Computed values

Formula & Space group & Case & Method & Remark & Result \\
\hline
α-quartz SiO2 & P3221 & F on O's site next to interstitial F, charge -1, spin 1/2, about C1 symmetry, nucleus: O with 2 Si at 1.61 to 1.65 Å, 1.65 Å from the atom with the most spin & r²SCAN on HSE06 geometries & this charge is never the stable one; in a test radical the isotropic part was over 25% off the all-electron value & ¹⁷O isotropic hyperfine coupling constant -56.7 MHz; ¹⁷O anisotropic HFCC A_aniso (A∥ = A_iso + 2A_aniso) -4.13 MHz \\
P21/c monoclinic phase of ZrO2 with Ba dopants on 6.25% of cation sites and Mo co-dopants on 6.25% & - & 0 GPa, Zr28Ba2Mo2O64 quasirandom supercell, single configuration & r²SCAN+rVV10 & the monoclinic phase is strongly distorted & effective coordination number of O 3.0; mean bond length at O sites 2.104 Å \\
reaction MoCp(CO)* → Mo(Cp)* + CO* on Mo(110) & - & - & harmonic transition-state theory on optB88-vdW//rev-vdW-DF2 & the same calculation in rev-vdW-DF2 missed its lab check on barriers & common logarithm of the rate constant of the back reaction in s⁻¹ per site, at 300 °C and unit coverages 9.3 \\
the gas-phase dissociative electron attachment e⁻ + MeNH2 → NHMe⁻ + H & - & parent molecule: methylamine & PBE0-D3(BJ)//ωB97X-D3(BJ) & not checked against measurements & 0 K thermochemical threshold energy 3.78 eV \\
LuPtGe & Pnma & at the r2SCAN equilibrium geometry, lattice constants ordered b < a < c & hybrid DFT (HSE06) & - & ρ₀λ product along a (constant mean free path approximation) 20.7 ×10⁻¹⁶ Ω m²; ρ₀λ product along b (constant mean free path approximation) 11.7 ×10⁻¹⁶ Ω m²; ρλ along the c axis at constant λ 26.9 ×10⁻¹⁶ Ω m²; product of bulk resistivity and electron mean free path ρ_0λ (constant λ, conductivity averaged over directions) 17.6 ×10⁻¹⁶ Ω m² \\
pair of neutral V and Zr atoms in vacuum & - & lowest-lying electronic state obtained & scalar-relativistic r²SCAN & - & E_HOMO at R = 2 Å -3.52 eV \\
Y3AlC3 & Pmma & at the r2SCAN equilibrium geometry, lattice constants ordered b < a < c & DFT (r2SCAN) & without dispersion, so weakly bound layers or chains may lie too far apart & ρ₀λ product along a (constant mean free path approximation) 20.3 ×10⁻¹⁶ Ω m²; ρ₀λ product along b (constant mean free path approximation) 19.5 ×10⁻¹⁶ Ω m²; ρλ along the c axis at constant λ 45.8 ×10⁻¹⁶ Ω m²; product of bulk resistivity and electron mean free path ρ_0λ (constant λ, conductivity averaged over directions) 24.5 ×10⁻¹⁶ Ω m² \\
gaseous ZnMe(NCO) & - & name: (isocyanato)(methyl)zinc & binary-encounter-Bethe (BEB) theory on Hartree-Fock orbitals with an ωB97M-V threshold & not checked against measurements & total electron-impact ionization cross section at the peak 9.83 Å²; electron impact energy at maximum σ_ion 88 eV \\
N adatom on a bare Rh(111) slab & - & 1.01 adsorbates per nm² & r²SCAN+rVV10 & - & surface deformation energy 0.24 eV; adsorbate-surface interaction energy E_int at the adsorbed geometry -5.59 eV; non-local van der Waals contribution to the adsorption energy -0.12 eV; zero-point vibrational energy difference upon adsorption 0.09 eV; highest harmonic vibrational frequency of the adsorbate 533 cm-1 \\
w-ZnO:Mg with Mg at 33.3% of cation sites & - & (0001) film, ε_xx = ε_yy = -3%, single SQS cell (Zn32Mg16O48), lowest unconstrained switching pathway found, 48 f.u. switched & r²SCAN+rVV10 & - & V‡ per cation site 23.31 Å^3; c/a ratio at the transition state 1.736; computed band gap E_g (at the transition state) 1.90 eV \\
one As atom filling a single Sc vacancy 2.6 Å beneath the Al/Sc-terminated (111) facet of Al3Sc & - & structural relaxation displaces arsenic from the site & r²SCAN+rVV10 on rescaled rev-vdW-DF2 geometries & the same calculation in rev-vdW-DF2 missed its lab check on pure metals & E_form(As_Sc) with respect to AsH3(g) − 3/2 H2(g) and solid Sc 1.94 eV; energy of the impurity at this site relative to the same kind of site 4.9 Å deep (negative means more stable here) -0.74 eV \\
bare non-crystalline InGaZnO4 & - & Si atom (bonded to 3 H and N; Si-N 1.78 Å) of intact adsorbed trisilylamine, adsorbate coverage of 0.86 per nm² & r²SCAN ΔSCF on r²SCAN+rVV10 geometries & its lab check passed, but had no case like this; one small patch, and a learned potential made the glass; at best metastable, as a reacted form is lower & BE(Si 2p3/2) relative to E_vac of the surface prior to adsorption (single-line experimental calibration) 106.61 eV \\
T-phase (P42/nmc) HfO2 (112) film with 8 layers of metal ions and vacuum on both sides & - & indexing cell 3.6 Å × 3.6 Å × 5.2 Å, H2O uptake of 4 per 36 Å² per side & r²SCAN+rVV10 & not checked against measurements; it may have no barrier to the lower form; some molecules are loosely bound and turn easily; sensitive to the arrangement of H; only metastable & size of the vacuum-level shift from one face to the other 0.00 eV; IP − IP_bare (each from the bulk valence band edge and averaged over both faces) 0.04 eV \\
clean (110) surface of tungsten & - & (tert-butylimido)tris(dimethylamido)tantalum adsorbed on a full inhibitor layer of (dimethylamino)trimethylsilane (bound by SiMe3(NMe2) → SiC5H14N* + ½ H2; 2.0 per nm²), less one molecule per cell,, 1.48 nm² supercell & transition-state theory on r²SCAN+rVV10 & not checked against measurements; with estimated vibrations & Arrhenius activation energy of molecular desorption at 250 °C 2.28 eV; log10 of the pre-exponential factor for molecular desorption in s⁻¹ at 250 °C 23.8; base-10 logarithm of the rate constant for desorption of the intact molecule in s⁻¹ at 150 °C -3.4; base-10 logarithm of the rate constant for desorption of the intact molecule in s⁻¹ at 250 °C 1.8; base-10 logarithm of the rate constant for desorption of the intact molecule in s⁻¹ at 350 °C 5.3 \\
gas-phase negative ion formation via e⁻ + NbOF → NbO⁻ + F & - & - & CCSD(T)//ωB97X-D3(BJ) & not checked against measurements; some of this molecule's thresholds have a large triples correction & 0 K thermochemical threshold energy 4.51 eV \\
gas-phase oxidative addition Mo(CH2CHCH2)Cp(CO) + H2 → MoH2(CH2CHCH2)Cp(CO) & - & - & transition-state theory with Eckart tunneling on r²SCAN-D4//ωB97X-D3(BJ) & the same calculation in ωB97M-V missed its lab check on rates; in ωB97M-V at 300 °C it's limited by collisions, so only an upper bound; overstated, as the saddle lies below the reactants; may be far slower at low pressure & log10(k_∞/cm³ molecule⁻¹ s⁻¹) at 100 °C -8.8; log10(k_∞/cm³ molecule⁻¹ s⁻¹) at 200 °C -8.8; log10(k_∞/cm³ molecule⁻¹ s⁻¹) at 300 °C -8.7; log10(k_∞/cm³ molecule⁻¹ s⁻¹) at 400 °C -8.7 \\
TiC & Fm-3m & randomly distributed substitutional H on C sites, concentration 6% on the carbon sublattice, 2.9 per 100 sites overall, frozen ions, orientationally averaged & PBEsol + Kubo-Greenwood & not checked against measurements & ρ_0 163 micro-ohm cm; ρ_res/c (c = defect concentration) 57 μΩ cm per % of sites \\
gaseous C2F5Cl & - & name: chloropentafluoroethane & B2GP-PLYP-D3(BJ)//ωB97X-D3(BJ) & - & vertical ionization potential 12.92 eV; adiabatic ionization potential 11.94 eV \\
initially bare InP(110), after adsorbing 4.1 H per nm² & - & 1.47 nm² cell & r²SCAN+rVV10 & this method missed its lab check on level shifts & change in vacuum level on surface modification, aligned to the potential in the slab interior -0.14 eV \\
α-AlF3(01-12) (CN = 5 site) & - & ligand transfer F* + Si(CH3)4 → CH3* + SiF(CH3)3, which hands CH3 to a top Al atom (originally bonded to 5 F), 1.92 nm² surface cell & r²SCAN+rVV10 & - & TS Bader partial charge on the reacting F atom -0.90 e; TS Bader partial charge on the reacting Si atom 2.89 e; TS Bader partial charge on the reacting C atom -0.61 e \\
amorphous silicon nitride with 20 at.% incorporated H (SiN:H, simulated as Si44N62H26) & - & reaction Si-H + NH3 → Si-NH2 + H2 of one molecule with one Si-H bond, at one typical bond of length 1.48 Å, where the Si under attack is bound to H at 1.48 Å and three N at 1.73, 1.74 and 1.81 Å, and the departing H to 1 Si & transition-state theory on r²SCAN+rVV10 & not checked against measurements; the glass is a bond-switching model; includes a lasting rearrangement of the glass; no tunnelling or back reaction & log10 of the reaction rate per bond in s⁻¹ at 400 °C, in equilibrium with the gas at 1 bar -8.7; log10 of the reaction rate per bond in s⁻¹ at 900 °C, in equilibrium with the gas at 1 bar -2.9 \\
a-La2O3 on a-SiO2 & - & model's 52 O atoms bonded to two Si in the amorphous SiO2 in a stack & PBEsol on HSE06 geometries & atoms' shifts narrowly missed their lab check; one small model of the interface; includes this model's interface dipole & mean O 1s chemical shift (initial state) from the average binding energy in the bulk-like region of the amorphous La2O3 1.63 eV; initial-state O 1s XPS shift (minimum, referenced to the average peak position inside the amorphous La2O3 film) 1.20 eV; maximum initial-state O 1s XPS chemical shift, measured from the mean peak position inside the amorphous La2O3 2.03 eV \\
pair of neutral K and Sr atoms in vacuum & - & energies in the center-of-mass system, collision at zero impact parameter, lowest state found & scalar-relativistic ωB97M-V & not checked against measurements & r_min(E = 1 eV) 2.976 Å; r_min(E = 3 eV) 2.371 Å; r_min(E = 10 eV) 1.846 Å; r_min(E = 30 eV) 1.468 Å; r_min(E = 100 eV) 1.101 Å; r_min(E = 300 eV) 0.817 Å \\
wurtzite GaN with Mg on 4.17% of the cation sites and Ti on 4.17% of the cation sites & - & stress-free, one quasi-random Ga44Mg2Ti2N48 cell & DFT (r2SCAN) & the same calculation in r2SCAN+rVV10 missed its lab check & high-frequency dielectric constant perpendicular to the c axis 5.47; ε∞ (E ∥ c) 5.65 \\
wurtzite BeO & P63mc & interstitial H & hybrid DFT (HSE06) & - & closest hydrogen–oxygen distance, charge state +1 0.96 Å; closest hydrogen–beryllium distance, charge state -1 1.43 Å \\
dissociation of adsorbed C2H5 into adsorbed C2H4 and H on the Al/Ni-terminated NiAl(110) surface & - & - & harmonic transition-state theory on RPBE//rev-vdW-DF2 & - & log10 of the forward rate coefficient in s⁻¹ at 200 °C 3.5; log10 of the forward rate coefficient in s⁻¹ at 300 °C 5.0; log10 of the forward rate coefficient in s⁻¹ at 400 °C 6.1; common logarithm of the rate constant of the back reaction in s⁻¹ per site, at 300 °C and unit coverages 6.8 \\
reaction H2O2 + [In(OH)3(NH2)]⁻ = NH3 + [In(OH)3(OOH)]⁻ (aqueous, as written) & - & un-ionized molecules at 1 M in pure water, without explicit solvation & r²SCAN-D4/SMD//B3LYP-D4 & checked against only a few measurements & Δ_rG(25 °C) -49.4 kJ mol⁻¹ \\
amorphous indium gallium zinc oxide with an atomic ratio of In:Ga:Zn = 5:1:3 & - & O atom (bonded to 2 In and 2 Zn; 2.70 Å from the defect) at an O vacancy (charge +2; the missing O was bonded to 4 In; nearest metals In at 2.1 Å, In at 2.4 Å, In at 2.5 Å, In at 2.6 Å and Zn at 3.7 Å) & LAK on r²SCAN geometries & such values missed their lab check; a learned potential made the glass & ¹⁷O C_Q -3.06 MHz \\
gaseous BCl3(PMe3) & - & name: trichloro(trimethylphosphine)boron & ωB97M-V without VV10//ωB97X-D3(BJ) & - & total dipole moment 7.25 D \\
gas-phase reaction TaO(NEt2)3 → TaO(NEt2)2 + NEt2 & - & - & r²SCAN-D4//PBE0-D3(BJ) & not checked against measurements & reaction enthalpy for bond cleavage at 298 K 355.6 kJ mol⁻¹ \\
the gas-phase dissociative electron attachment e⁻ + NiCl2(C2H4) → NiCl2⁻ + C2H4 & - & - & r²SCAN-D4//ωB97X-D3(BJ) & not checked against measurements & 0 K thermochemical threshold energy -1.98 eV \\
heavily doped InAs (F-43m) with 3.12% substitution of In by C ([C] = 5.6×10²⁰ cm⁻³) & - & non-SOC calculation, ordered array of charge-neutral dopants, undoped r2SCAN+rVV10 cell parameters & HSE06 on r²SCAN geometries & not checked against measurements; its carriers are neither clearly free nor bound & ΔE_V on doping (host-core aligned) -0.028 eV; valence-band-edge spectral weight after doping 94 %; projection of the VBM state onto C 0.4 % \\